Crystal, Symmetry, System, Method, Remark, Result
a-MgSiO3, -, "one triplet O2 molecule, guest in the most stable position of one cell, its centre 2.44 Å from the nearest atom of the empty glass, nearest guest–host pair O–Mg at 2.62 Å", PBE0-D3(BJ) on r2SCAN+rVV10 geometries, not checked against measurements; a learned potential made the glass; bonds of the glass change; the search can miss sites where the gas takes an electron or reacts, "binding energy of the dissolved species in the host (free gas as zero, negative if bound) 0.08 eV"
a-GeSe2, -, "one triplet O2 molecule, guest in the most stable position of one cell, its centre 3.32 Å from the nearest atom of the empty glass, nearest guest–host pair O–Ge at 3.33 Å", r2SCAN+rVV10, not checked against measurements; a learned potential made the glass; the search can miss sites where the gas takes an electron or reacts, "binding energy of the dissolved species in the host (free gas as zero, negative if bound) -0.24 eV; E_sol(with ZPE) − E_sol(without ZPE) 0.02 eV"
Pt atom dissolved interstitially in amorphous Mo2C, -, "geometry-optimized from the largest cavities, site average", PBEsol on r2SCAN geometries, not checked against measurements; a learned potential made the glass, incorporation energy with respect to bulk Pt 0.63 eV
tungsten mononitride (WN), "Pm-3m, cubic", "Rh_W center, chemical potentials bounded by the elemental phases or spontaneous vacancy formation, competing compounds not considered", optB86b-vdW on r2SCAN geometries, not checked against measurements, dissolution energy of Rh from bulk Rh (W-rich) 2.13 eV; dissolution energy of Rh from bulk Rh (N-rich) 1.04 eV
tantalum diboride (TaB2), "P6/mmm, hexagonal", Zn_i center, RPBE on r2SCAN geometries, not checked against measurements; it pushes an atom of B off its site, E_sol(Zn) vs. bulk Zn 7.30 eV
Au atom dissolved interstitially in amorphous Si3N4, -, "total charge -1, E_F halfway between the band edges, sample mean over cells with the metal at each cell's lowest-energy site", DD-PBE0 on r2SCAN geometries, not checked against measurements; a learned potential made the glass; the guest binds to a flaw of the glass in some cells, E_sol vs. isolated Au atom -0.59 eV
dimolybdenum carbide (Mo2C), "Pbcn, orthorhombic", Sn_Mo center, optB86b-vdW on r2SCAN geometries, not checked against measurements, dissolution energy of Sn with elemental bulk Sn and Mo as reference states 3.12 eV
purple plague (AuAl2), "Fm-3m, cubic", Zr_Al center, optB86b-vdW on r2SCAN geometries, not checked against measurements, dissolution energy of Zr with elemental bulk Zr and Al as reference states 0.68 eV
iridium monosilicide (IrSi), "Pnma, orthorhombic", "vanadium replacing Ir, chemical potentials bounded by the elemental phases or spontaneous vacancy formation, competing compounds not considered", optB86b-vdW on r2SCAN geometries, not checked against measurements, dissolution energy of V from bulk V (Ir-rich) 0.67 eV; dissolution energy of V from bulk V (Si-rich) -0.62 eV
molybdenum monocarbide (MoC), "P-6m2, hexagonal", Ge_C center, optB86b-vdW on r2SCAN geometries, not checked against measurements, "defect formation energy of dissolved Ge, carbon chemical potential from diamond, Ge from its bulk 3.81 eV"
silver (Ag), "Fm-3m, cubic", La_Ag center, RPBE on r2SCAN geometries, not checked against measurements, E_sol(La) vs. bulk La -0.08 eV
rhodium silicide (RhSi), "Pnma, orthorhombic", "Pd_Rh center, chemical potentials bounded by the elemental phases or spontaneous vacancy formation, competing compounds not considered", r2SCAN, not checked against measurements, dissolution energy of Pd from bulk Pd (Rh-rich) 0.53 eV; dissolution energy of Pd from bulk Pd (Si-rich) -1.16 eV
single interstitial Ge atom in a-SiBCN:H with 8% H, -, "total cell charge 0, mean over cells of the lowest-energy site", DD-PBE0 on r2SCAN geometries, not checked against measurements; the glass is a bond-switching model; the guest binds to a flaw of the glass in some cells; the glass settled further in some cells, E_sol vs. isolated Ge atom -3.97 eV
K atom dissolved interstitially in amorphous ZnSnO3, -, "total charge +1, E_F halfway between the band edges, sample mean over cells with the metal at each cell's lowest-energy site", r2SCAN, not checked against measurements; a learned potential made the glass, incorporation energy with respect to bulk K -2.10 eV; E_sol vs. isolated K atom -2.94 eV
Mo3Al, "Pm-3n, cubic", "Sb_Mo center, chemical potentials bounded by the elemental phases or spontaneous vacancy formation, competing compounds not considered", r2SCAN, not checked against measurements, dissolution energy of Sb from bulk Sb (Mo-rich) 2.54 eV; dissolution energy of Sb from bulk Sb (Al-rich) 2.20 eV
ruthenium aluminide (RuAl), "Pm-3m, cubic", "Os_Al center, chemical potentials bounded by the elemental phases or spontaneous vacancy formation, competing compounds not considered", optB86b-vdW on r2SCAN geometries, not checked against measurements, dissolution energy of Os from bulk Os (Ru-rich) 0.85 eV; dissolution energy of Os from bulk Os (Al-rich) 2.10 eV
titanium disilicide (TiSi2), "Cmcm, orthorhombic", "Be_Si center, most favorable crystallographically distinct site", PBEsol on r2SCAN geometries, not checked against measurements, dissolution energy of Be with elemental bulk Be and Si as reference states 0.14 eV
OsAl, "Pm-3m, cubic", Ag_Al center, PBEsol on r2SCAN geometries, not checked against measurements, dissolution energy of Ag with elemental bulk Ag and Al as reference states 3.30 eV
Si atom dissolved interstitially in amorphous W39Si23N38, -, "geometry-optimized from the largest cavities, site average", RPBE on r2SCAN geometries, not checked against measurements; a learned potential made the glass; the glass settled further at some sites, incorporation energy with respect to bulk Si -0.07 eV
TaC, Fm-3m, "Sb on Ta's site, rich limits set by the pure elements or spontaneous vacancies, ignoring other compounds", RPBE on r2SCAN geometries, not checked against measurements, dissolution energy of Sb from bulk Sb (Ta-rich) 5.29 eV; dissolution energy of Sb from bulk Sb (C-rich) 4.87 eV
TiTaN2, "I4_1/amd, tetragonal", "Cd_i center, alloy with an ordered atomic arrangement", r2SCAN, not checked against measurements; it pushes an atom of Ta off its site, E_sol(Cd) vs. bulk Cd 11.66 eV
Sn atom dissolved interstitially in amorphous La2O3, -, "total charge +4, E_F halfway between the band edges, sample mean over cells with the metal at each cell's lowest-energy site", r2SCAN, not checked against measurements; a learned potential made the glass; the glass settled further in some cells, incorporation energy with respect to bulk Sn 0.41 eV; E_sol vs. isolated Sn atom -2.72 eV
gold (Au), "Fm-3m, cubic", Bi_Au center, optB86b-vdW on r2SCAN geometries, not checked against measurements, E_sol(Bi) vs. bulk Bi 0.45 eV
a-GeS2, -, "one H2O molecule, guest in the most stable position of one cell, its centre 1.95 Å from the nearest atom of the empty glass, nearest guest–host pair O–Ge at 1.94 Å", rev-vdW-DF2 on r2SCAN+rVV10 geometries, not checked against measurements; a learned potential made the glass; bonds of the glass change, "binding energy of the dissolved species in the host (free gas as zero, negative if bound) -0.69 eV"
tantalum disilicide (TaSi2), "P6_222, hexagonal", "N bound to the Ta vacancy, N coordination: 4 Si, incl. E_f(V_Ta) vs. elemental Ta, N source: N2 gas", RPBE on rescaled r2SCAN geometries, not checked against measurements, solution energy E_sol excluding zero-point energy 4.20 eV; energy of solution corrected for zero-point vibrations using r2SCAN frequencies 4.22 eV
titanium (Ti), "P6_3/mmc, hexagonal", Hf_Ti center, r2SCAN, not checked against measurements, E_sol(Hf) vs. bulk Hf 0.16 eV
hafnium diboride (HfB2), "P6/mmm, hexagonal", "C_i center, most favorable C site, 2-fold coordinated by B, μ_C = μ(diamond)", RPBE on rescaled r2SCAN geometries, not checked against measurements, solution energy E_sol excluding zero-point energy 5.02 eV
hafnium nitride (HfN), "Fm-3m, cubic", "P bound to the N vacancy, P coordination: 6 Hf, incl. E_f(V_N) vs. elemental N, P source: P2 gas", r2SCAN+rVV10 on rescaled r2SCAN geometries, not checked against measurements, solution energy E_sol excluding zero-point energy 2.74 eV; energy of solution corrected for zero-point vibrations using r2SCAN frequencies 2.81 eV
interstitial Au atom in organosilicate glass (SiCOH) with CH3:Si = 1:1, -, "total charge +2, E_F halfway between the band edges, sample mean over cells with the metal at each cell's lowest-energy site", r2SCAN+rVV10 on r2SCAN geometries, not checked against measurements; the glass is a bond-switching model, incorporation energy with respect to bulk Au 6.99 eV; E_sol vs. isolated Au atom 3.17 eV
dinickel silicide (Ni2Si), "Pnma, orthorhombic", "Y_Si center, chemical potentials bounded by the elemental phases or spontaneous vacancy formation, competing compounds not considered", r2SCAN, not checked against measurements, dissolution energy of Y from bulk Y (Ni-rich) 0.59 eV; dissolution energy of Y from bulk Y (Si-rich) 2.17 eV
interstitial Pt in fluorinated silica glass (SiOF) containing 7% F, -, "total charge -1, E_F halfway between the band edges, sample mean over cells with the metal at each cell's lowest-energy site", DD-PBE0 on r2SCAN geometries, not checked against measurements; the glass is a bond-switching model, E_sol vs. isolated Pt atom 1.62 eV
niobium disilicide (NbSi2), "P6_222, hexagonal", Na_i center, optB86b-vdW on r2SCAN geometries, not checked against measurements; it pushes an atom of Si off its site, E_sol(Na) vs. bulk Na 5.88 eV